Relaxed structures from a DFT study of atomic Al adsorbed on Al/Rh-terminated RhAl(110) precovered with 5.9 Cl per nm²

They can include metastable forms and reference structures, such as a clean host or a free molecule. Learned potentials proposed many of the starting structures, and made any amorphous part.

A slab (Al33Cl6Rh32), relaxed in rev-vdW-DF2 with the first 32 atoms held:
71
Lattice="10.3569 0 0 -3.4523 9.7646 0 0 0 22.5" pbc="T T F"
Rh 0.863 1.221 6
Al 3.452 1.221 6
Rh 6.042 1.221 6
Al 8.631 1.221 6
Al 0 3.662 6
Rh 2.589 3.662 6
Al 5.178 3.662 6
Rh 7.768 3.662 6
Rh -0.863 6.103 6
Al 1.726 6.103 6
Rh 4.315 6.103 6
Al 6.905 6.103 6
Al -1.726 8.544 6
Rh 0.863 8.544 6
Al 3.452 8.544 6
Rh 6.042 8.544 6
Al 0 0 8.114
Rh 2.589 0 8.114
Al 5.178 0 8.114
Rh 7.768 0 8.114
Rh -0.863 2.441 8.114
Al 1.726 2.441 8.114
Rh 4.315 2.441 8.114
Al 6.905 2.441 8.114
Al -1.726 4.882 8.114
Rh 0.863 4.882 8.114
Al 3.452 4.882 8.114
Rh 6.042 4.882 8.114
Rh -2.589 7.324 8.114
Al 0 7.324 8.114
Rh 2.589 7.324 8.114
Al 5.179 7.324 8.114
Rh 0.833 1.237 10.237
Al 3.457 1.227 10.228
Rh 6.048 1.215 10.22
Al 8.624 1.203 10.205
Al 0.003 3.664 10.211
Rh 2.585 3.651 10.202
Al 5.186 3.662 10.219
Rh 7.759 3.653 10.185
Rh -0.821 6.09 10.214
Al 1.741 6.121 10.221
Rh 4.3 6.108 10.214
Al 6.902 6.116 10.208
Al 3.443 8.546 10.236
Rh 6.054 8.533 10.207
Al -1.714 8.552 10.218
Rh 0.848 8.55 10.218
Rh 7.751 0.059 12.21
Rh 4.314 2.518 12.226
Rh 6.118 4.872 12.201
Rh 7.745 7.379 12.192
Rh -0.802 9.757 12.212
Rh -0.881 2.492 12.264
Rh 0.877 4.848 12.292
Al 8.601 4.912 12.278
Rh 2.631 7.29 12.25
Al 1.775 2.407 12.415
Al 3.448 4.9 12.418
Al 6.916 2.437 12.536
Al 0.018 7.3 12.54
Al 5.18 7.331 12.483
Al 6.906 9.749 12.475
Al 1.73 9.758 12.498
Al -0.013 3.69 14.189
Cl 2.096 1.221 14.448
Cl 5.27 5.936 14.377
Cl -1.385 7.098 14.421
Cl 2.002 8.451 14.426
Cl 5.62 9.612 14.417
Cl 5.636 2.337 14.452

A slab (Al33Cl6Rh32), relaxed in rev-vdW-DF2 with the first 32 atoms held:
71
Lattice="10.3569 0 0 -3.4523 9.7646 0 0 0 22.5" pbc="T T F"
Rh 0.863 1.221 6
Al 3.452 1.221 6
Rh 6.042 1.221 6
Al 8.631 1.221 6
Al 0 3.662 6
Rh 2.589 3.662 6
Al 5.178 3.662 6
Rh 7.768 3.662 6
Rh -0.863 6.103 6
Al 1.726 6.103 6
Rh 4.315 6.103 6
Al 6.905 6.103 6
Al -1.726 8.544 6
Rh 0.863 8.544 6
Al 3.452 8.544 6
Rh 6.042 8.544 6
Al 0 0 8.114
Rh 2.589 0 8.114
Al 5.178 0 8.114
Rh 7.768 0 8.114
Rh -0.863 2.441 8.114
Al 1.726 2.441 8.114
Rh 4.315 2.441 8.114
Al 6.905 2.441 8.114
Al -1.726 4.882 8.114
Rh 0.863 4.882 8.114
Al 3.452 4.882 8.114
Rh 6.042 4.882 8.114
Rh -2.589 7.324 8.114
Al 0 7.324 8.114
Rh 2.589 7.324 8.114
Al 5.179 7.324 8.114
Rh 0.871 1.2 10.201
Al 3.452 1.226 10.189
Rh 6.022 1.24 10.212
Al 8.631 1.227 10.199
Al -0.018 3.675 10.21
Rh 2.588 3.672 10.192
Al 5.194 3.694 10.205
Rh 7.766 3.665 10.215
Rh -0.873 6.114 10.227
Al 1.719 6.107 10.238
Rh 4.309 6.102 10.229
Al -1.738 8.531 10.225
Rh 0.846 8.541 10.208
Al 3.449 8.529 10.209
Rh 6.039 8.544 10.199
Al 6.899 6.114 10.263
Rh 4.284 2.468 12.217
Rh 9.415 2.464 12.192
Rh 0.762 4.939 12.224
Rh 2.518 7.386 12.239
Rh 4.357 9.741 12.158
Al 5.209 0.001 12.341
Rh 2.611 0.08 12.255
Al 1.648 2.508 12.26
Rh 5.938 4.929 12.254
Rh 7.701 7.447 12.27
Al 10.341 0.04 12.529
Al 6.863 2.462 12.514
Al 3.405 4.881 12.519
Al 8.584 4.882 12.479
Al -0.014 7.334 12.543
Al 5.167 7.335 12.56
Al 3.429 1.361 14.16
Cl 6.74 0.859 14.358
Cl -0.178 1.389 14.425
Cl 1.912 4.384 14.392
Cl 7.204 4.429 14.386
Cl 3.846 7.183 14.449
Cl -1.298 7.366 14.465

A slab (Al33Cl6Rh32), relaxed in rev-vdW-DF2 with the first 32 atoms held:
71
Lattice="10.3569 0 0 -3.4523 9.7646 0 0 0 22.5" pbc="T T F"
Rh 0.863 1.221 6
Al 3.452 1.221 6
Rh 6.042 1.221 6
Al 8.631 1.221 6
Al 0 3.662 6
Rh 2.589 3.662 6
Al 5.178 3.662 6
Rh 7.768 3.662 6
Rh -0.863 6.103 6
Al 1.726 6.103 6
Rh 4.315 6.103 6
Al 6.905 6.103 6
Al -1.726 8.544 6
Rh 0.863 8.544 6
Al 3.452 8.544 6
Rh 6.042 8.544 6
Al 0 0 8.114
Rh 2.589 0 8.114
Al 5.178 0 8.114
Rh 7.768 0 8.114
Rh -0.863 2.441 8.114
Al 1.726 2.441 8.114
Rh 4.315 2.441 8.114
Al 6.905 2.441 8.114
Al -1.726 4.882 8.114
Rh 0.863 4.882 8.114
Al 3.452 4.882 8.114
Rh 6.042 4.882 8.114
Rh -2.589 7.324 8.114
Al 0 7.324 8.114
Rh 2.589 7.324 8.114
Al 5.179 7.324 8.114
Rh 0.841 1.232 10.239
Al 3.459 1.232 10.223
Rh 6.054 1.215 10.21
Al 8.617 1.196 10.203
Al -0.006 3.665 10.21
Rh 2.584 3.663 10.216
Al 5.192 3.666 10.226
Rh 7.752 3.655 10.182
Rh -0.835 6.105 10.202
Al 1.731 6.104 10.216
Rh 4.3 6.106 10.23
Al 6.899 6.124 10.208
Rh 0.853 8.542 10.197
Rh 6.043 8.539 10.216
Al -1.713 8.555 10.234
Al 3.442 8.541 10.258
Rh 2.672 0.022 12.234
Rh 4.31 2.515 12.218
Rh 9.446 2.468 12.242
Rh 6.114 4.913 12.213
Rh -2.598 7.385 12.198
Rh 7.738 0.077 12.26
Rh 0.798 4.827 12.287
Al 8.596 4.912 12.256
Rh 2.473 7.301 12.26
Al 1.755 2.428 12.406
Al 3.471 4.857 12.416
Al 5.115 7.377 12.423
Al 1.755 9.744 12.377
Al 6.891 2.462 12.54
Al -0.03 7.338 12.517
Al 6.905 9.753 12.463
Al -0.175 3.597 14.238
Cl 5.75 6.246 14.334
Cl 2.1 1.262 14.435
Cl 2.558 5.801 14.354
Cl 5.634 9.744 14.424
Cl 5.615 2.353 14.457
Cl -1.182 7.179 14.485

A slab (Al33Cl6Rh32), relaxed in rev-vdW-DF2 with the first 32 atoms held:
71
Lattice="10.3569 0 0 -3.4523 9.7646 0 0 0 22.5" pbc="T T F"
Rh 0.863 1.221 6
Al 3.452 1.221 6
Rh 6.042 1.221 6
Al 8.631 1.221 6
Al 0 3.662 6
Rh 2.589 3.662 6
Al 5.178 3.662 6
Rh 7.768 3.662 6
Rh -0.863 6.103 6
Al 1.726 6.103 6
Rh 4.315 6.103 6
Al 6.905 6.103 6
Al -1.726 8.544 6
Rh 0.863 8.544 6
Al 3.452 8.544 6
Rh 6.042 8.544 6
Al 0 0 8.114
Rh 2.589 0 8.114
Al 5.178 0 8.114
Rh 7.768 0 8.114
Rh -0.863 2.441 8.114
Al 1.726 2.441 8.114
Rh 4.315 2.441 8.114
Al 6.905 2.441 8.114
Al -1.726 4.882 8.114
Rh 0.863 4.882 8.114
Al 3.452 4.882 8.114
Rh 6.042 4.882 8.114
Rh -2.589 7.324 8.114
Al 0 7.324 8.114
Rh 2.589 7.324 8.114
Al 5.179 7.324 8.114
Rh 0.864 1.219 10.231
Al 3.449 1.218 10.238
Rh 6.052 1.211 10.207
Al 8.642 1.221 10.236
Rh 2.586 3.646 10.188
Al -0.009 3.655 10.225
Al 5.192 3.661 10.216
Rh 7.763 3.663 10.207
Rh -0.856 6.086 10.204
Al 1.725 6.104 10.206
Rh 4.296 6.13 10.187
Al 6.905 6.112 10.205
Rh 0.854 8.54 10.199
Rh 6.048 8.537 10.23
Al 3.459 8.567 10.235
Al -1.727 8.541 10.271
Rh -0.796 2.453 12.219
Rh 4.289 2.5 12.215
Rh 6.089 4.898 12.18
Rh 7.78 7.246 12.249
Rh 7.739 0.061 12.25
Rh 0.937 4.92 12.261
Al 3.494 4.872 12.293
Rh 2.555 7.291 12.281
Rh -0.763 9.762 12.289
Al -0.052 7.341 12.379
Al 5.078 7.358 12.438
Al 1.77 9.734 12.416
Al 1.729 2.471 12.543
Al 6.907 2.456 12.488
Al -1.692 4.875 12.482
Al -3.401 9.732 12.454
Al 1.802 6.126 14.246
Cl 6.212 6.486 14.273
Cl 9.123 0.03 14.375
Cl 2.115 1.208 14.447
Cl 5.609 2.268 14.405
Cl 8.955 3.706 14.441
Cl 1.804 5.975 16.334
